Calculated properties

Calculations on Hf3Nb2AlSn3 (P63/mcm) with r2SCAN yield a formation energy of -0.42 eV per atom. With r2SCAN, we obtain for Fe5Co4Al (P4mm) a formation energy of -0.22 eV per atom. Calculations on Zr6Sn2O (Fm-3m) with r2SCAN yield a formation energy of -0.90 eV per atom. Calculations on ZnCr5Se8 (F-43m) with r2SCAN yield a formation energy of -0.82 eV per atom.